{"formula": "MoWTe4", "case": "2D sheet, -0.75% uniaxial strain in its plane, at right angles to a shortest lattice vector", "xc": "DFT (PBE)", "electron affinity [eV]": 3.56}
{"formula": "orthorhombic AlIn2N3", "sg": "Cmc2_1, no. 36", "xc": "DFT (PBE)", "calculated minimum direct band gap [eV]": 0.516}
{"formula": "tetragonal CuLaOSe", "sg": "P4/nmm, no. 129", "case": "-2% uniaxial strain along [100]", "xc": "DFT (PBEsol)", "remark": "without LO-TO splitting", "highest-frequency Γ mode without LO–TO splitting [cm^-1]": 450}
{"formula": "Cu3Al4", "sg": "C2/m", "xc": "DFT (PBEsol)", "ρ_calc [g/cm³]": 4.824, "nearest-neighbor distance averaged over all atoms [Å]": 2.441, "a-axis length [Å]": 11.44, "b-axis length [Å]": 3.902, "unit cell dimension c [Å]": 4.917, "lattice parameter β (conventional cell) [deg]": 110.6}
{"formula": "monoclinic SnGe6SeTe6", "sg": "Cm, no. 8", "case": "+4.5% uniaxial strain along [100], other dimensions held", "xc": "DFT (PBE)", "hole conductivity effective mass (directional harmonic mean) [m0]": 0.226}
{"formula": "cubic TaGe", "sg": "F-43m, no. 216", "xc": "revPBE", "density of states within about 0.2 eV of the Fermi energy [states/eV per atom]": 0.837, "avg. Fermi velocity vF [10⁵ m/s]": 3.695}
{"formula": "orthorhombic TiPbBi2O6", "sg": "Pmm2, no. 25", "xc": "DFT (PBEsol)", "calculated E_gap [eV]": 1.28}
{"formula": "In5GaBi6", "sg": "P-4m2", "case": "+1.5% biaxial strain in the (100) plane, other dimensions held", "xc": "DFT (PBEsol)", "calculated E_gap [eV]": 0.00}
{"formula": "SnSi5", "sg": "P3m1", "case": "+2.4% shear strain between [0001] and [11-20]", "xc": "DFT (PBEsol)", "energy difference ΔE with respect to the unstrained lattice [meV/atom]": 1.587, "shearing stress [GPa]": 1.003}
{"formula": "ZrNiSi4", "sg": "P2/c", "xc": "DFT (PBEsol)", "ρ_calc [g/cm³]": 4.798, "nearest-neighbor distance averaged over all atoms [Å]": 2.296, "a-axis length [Å]": 5.490, "b-axis length [Å]": 5.137, "unit cell dimension c [Å]": 6.595, "lattice parameter β (conventional cell) [deg]": 102.6}
{"formula": "Ge6SSe2Te3", "sg": "C2/m", "xc": "PET-OMat-S (machine-learned potential)", "atomic volume [A^3/atom]": 24.5}
{"formula": "monoclinic B3P2As", "sg": "Cm, no. 8", "xc": "MACE-MPA-0 (machine-learned potential)", "formation energy per atom [eV atom⁻¹]": -0.27}
{"formula": "orthorhombic NbTa2Si6", "sg": "C222, no. 21", "xc": "BLYP", "remark": "doubtful: it includes the strain energy of another functional's geometry", "formation energy per atom [eV atom⁻¹]": -0.11}
{"formula": "trigonal Zn8S5Se3", "sg": "P3m1, no. 156", "case": "+3% biaxial strain in the (0001) plane, other dimensions held", "xc": "DFT (PBEsol)", "energy difference ΔE with respect to the unstrained lattice [meV/atom]": 17.68, "average in-plane stress (σxx + σyy)/2 (tensile > 0) [GPa]": 4.575}
{"formula": "hexagonal Zn3LaSi2", "sg": "P6/mmm, no. 191", "xc": "DFT (PBEsol)", "formation energy per atom [eV atom⁻¹]": -0.21}
{"formula": "tetragonal TiHfPb2O6", "sg": "P4/mmm, no. 123", "xc": "DFT (PBE)", "formation energy per atom [eV atom⁻¹]": -2.40}
{"formula": "tetragonal Al3Ag3Ni2", "sg": "P4mm, no. 99", "xc": "WC", "remark": "doubtful: it includes the strain energy of another functional's geometry", "formation energy per atom [eV atom⁻¹]": -0.09}
{"formula": "tetragonal Ni2CoSi6", "sg": "I4/mmm, no. 139", "case": "+1% uniaxial strain along [100]", "xc": "DFT (PBE)", "atomic volume [A^3/atom]": 13.2}
{"formula": "SnMgO2", "sg": "P4mm", "xc": "PBE+D3(BJ)", "formation energy per atom [eV atom⁻¹]": -1.81}
{"formula": "orthorhombic VWN2", "sg": "Pmm2, no. 25", "xc": "LAK", "formation energy per atom [eV atom⁻¹]": -0.75}
{"formula": "Sc3SbSe3Te3", "sg": "Pm", "xc": "PBE+rVV10L", "hole conductivity effective mass (directional harmonic mean) [m0]": 0.326}
{"formula": "monoclinic Li2GeS3", "sg": "Cc, no. 9", "xc": "DFT-LDA", "formation energy per atom [eV atom⁻¹]": -0.99}
{"formula": "trigonal ScBN2", "sg": "P3m1, no. 156", "xc": "optB88-vdW", "remark": "doubtful: it includes the strain energy of another functional's geometry", "formation energy per atom [eV atom⁻¹]": -0.71}
{"formula": "trigonal GeBi2Sb2Te7", "sg": "P-3m1, no. 164", "case": "-1.2% biaxial strain in the (0001) plane", "xc": "MS2", "calculated minimum direct band gap [eV]": 0.308}